Simulation summary

According to DFT-r2SCAN, MgZnO2 [Pna21] has a rigidity modulus of 46.0 GPa, a Young's modulus E of 124 GPa, a ν of 0.35, a density of 4.28 g/cm³, a bulk modulus under hydrostatic loading of 136 GPa and an A$_U$ of 0.02.
According to DFT-r2SCAN, YbMnGe [Pnma, No. 62] has a rigidity modulus of 47.7 GPa, a Young's modulus E of 115 GPa, a ν of 0.21, a density of 8.31 g/cm³, a bulk modulus under hydrostatic loading of 65.8 GPa and an A$_U$ of 0.43.
According to DFT-r2SCAN, HfMnIn$_5$ [P4/mmm, No. 123] has a rigidity modulus of 22.7 GPa, a Young's modulus E of 61.1 GPa, a ν of 0.35, a density of 8.64 g/cm³, a bulk modulus under hydrostatic loading of 62.9 GPa and an A$_U$ of 2.0.
According to r2SCAN+U, mullite-type Bi$_2$Fe$_2$Ga$_2$O$_9$ has a rigidity modulus of 53.1 GPa, a Young's modulus E of 134 GPa, a ν of 0.26, a density of 6.70 g/cm³, a bulk modulus under hydrostatic loading of 93.9 GPa and an A$_U$ of 0.48.
According to DFT-r2SCAN, PdAuZn6 [C2/m] has a rigidity modulus of 33.4 GPa, a Young's modulus E of 91.2 GPa, a ν of 0.36, a density of 9.86 g/cm³, a bulk modulus under hydrostatic loading of 109 GPa and an A$_U$ of 2.4.
According to DFT-r2SCAN, TaNi$_4$Pt [F$\bar{4}$3m, No. 216] has a rigidity modulus of 125 GPa, a Young's modulus E of 324 GPa, a ν of 0.29, a density of 14 g/cm³, a bulk modulus under hydrostatic loading of 260 GPa and an A$_U$ of 0.02.
According to DFT-r2SCAN, ScAl(BO$_3$)$_2$ [R$\bar{3}$, No. 148] has a rigidity modulus of 112 GPa, a Young's modulus E of 284 GPa, a ν of 0.26, a density of 3.53 g/cm³, a bulk modulus under hydrostatic loading of 194 GPa and an A$_U$ of 0.75.
According to r2SCAN+U, β-nickel pyroarsenate has a rigidity modulus of 55.0 GPa, a Young's modulus E of 145 GPa, a ν of 0.32, a density of 4.93 g/cm³, a bulk modulus under hydrostatic loading of 131 GPa and an A$_U$ of 0.43.
At the DFT-r2SCAN level, Sc$_5$RhCu$_4$ [P4/mmm, No. 123] shows a rigidity modulus of 44.4 GPa, a Young's modulus E of 117 GPa, a ν of 0.31, a density of 5.72 g/cm³, a bulk modulus under hydrostatic loading of 104 GPa and an A$_U$ of 0.13.
At the DFT-r2SCAN level, Sr$_2$Ni$_4$GeSi [P$\bar{3}$m1, No. 164] shows a rigidity modulus of 37.5 GPa, a Young's modulus E of 97.8 GPa, a ν of 0.31, a density of 5.68 g/cm³, a bulk modulus under hydrostatic loading of 79.5 GPa and an A$_U$ of 2.5.
According to r2SCAN+rVV10, C$_7$H$_4$N$_3$OTl [P$\bar{1}$, No. 2] has a rigidity modulus of 5.8 GPa, a Young's modulus E of 15.6 GPa, a ν of 0.34, a density of 3.13 g/cm³, a bulk modulus under hydrostatic loading of 15.2 GPa and an A$_U$ of 4.6.
At the r2SCAN+rVV10 level, CrSnTe3 [P21/m] shows a rigidity modulus of 15.1 GPa, a Young's modulus E of 39.3 GPa, a ν of 0.30, a density of 6.33 g/cm³, a bulk modulus under hydrostatic loading of 31.1 GPa and an A$_U$ of 1.8.
At the r2SCAN+rVV10 level, KAlTe$_2$ [I4/mcm, No. 140] shows a rigidity modulus of 16.0 GPa, a Young's modulus E of 39.2 GPa, a ν of 0.23, a density of 4.21 g/cm³, a bulk modulus under hydrostatic loading of 23.2 GPa and an A$_U$ of 0.40.
At the DFT-r2SCAN level, Mg$_6$Ga$_2$N [Fm$\bar{3}$m, No. 225] shows a rigidity modulus of 29.7 GPa, a Young's modulus E of 76.6 GPa, a ν of 0.29, a density of 3.15 g/cm³, a bulk modulus under hydrostatic loading of 60.0 GPa and an A$_U$ of 2.0.
At the DFT-r2SCAN level, SrScO(BO$_3$) [Pnma, No. 62] shows a rigidity modulus of 46.0 GPa, a Young's modulus E of 123 GPa, a ν of 0.33, a density of 3.93 g/cm³, a bulk modulus under hydrostatic loading of 118 GPa and an A$_U$ of 2.0.
According to DFT-r2SCAN, MnFeIr$_4$Ga$_2$ [P4/mmm, No. 123] has a rigidity modulus of 107 GPa, a Young's modulus E of 280 GPa, a ν of 0.31, a density of 15.4 g/cm³, a bulk modulus under hydrostatic loading of 248 GPa and an A$_U$ of 0.45.
According to r2SCAN+rVV10, Sr2LaGaSe5 [Cmc21] has a rigidity modulus of 20.7 GPa, a Young's modulus E of 53.3 GPa, a ν of 0.29, a density of 5.14 g/cm³, a bulk modulus under hydrostatic loading of 41.2 GPa and an A$_U$ of 1.4.
At the DFT-r2SCAN level, DyCoGe [Pnma, No. 62] shows a rigidity modulus of 65.7 GPa, a Young's modulus E of 160 GPa, a ν of 0.22, a density of 9.22 g/cm³, a bulk modulus under hydrostatic loading of 93.7 GPa and an A$_U$ of 0.44.
According to DFT-r2SCAN, Sr3IrO6 [P21/c] has a rigidity modulus of 47.8 GPa, a Young's modulus E of 126 GPa, a ν of 0.32, a density of 6.23 g/cm³, a bulk modulus under hydrostatic loading of 115 GPa and an A$_U$ of 0.74.
At the DFT-r2SCAN level, Ta$_4$Al$_3$ [P6/mmm, No. 191] shows a rigidity modulus of 97.9 GPa, a Young's modulus E of 249 GPa, a ν of 0.27, a density of 11.5 g/cm³, a bulk modulus under hydrostatic loading of 183 GPa and an A$_U$ of 0.21.
At the DFT-r2SCAN level, B11 ZrAg shows a rigidity modulus of 37.5 GPa, a Young's modulus E of 99.9 GPa, a ν of 0.33, a density of 8.14 g/cm³, a bulk modulus under hydrostatic loading of 100 GPa and an A$_U$ of 1.4.
According to DFT-r2SCAN, Pd2AuZn6 [P-62m] has a rigidity modulus of 26.9 GPa, a Young's modulus E of 75.4 GPa, a ν of 0.40, a density of 10.1 g/cm³, a bulk modulus under hydrostatic loading of 122 GPa and an A$_U$ of 0.43.
According to DFT-r2SCAN, ZrCoSn [P-62m] has a rigidity modulus of 77.8 GPa, a Young's modulus E of 197 GPa, a ν of 0.27, a density of 8.44 g/cm³, a bulk modulus under hydrostatic loading of 140 GPa and an A$_U$ of 0.63.
According to DFT-r2SCAN, GdZn$_2$ [Imma, No. 74] has a rigidity modulus of 29.9 GPa, a Young's modulus E of 77.9 GPa, a ν of 0.30, a density of 7.93 g/cm³, a bulk modulus under hydrostatic loading of 64.3 GPa and an A$_U$ of 0.68.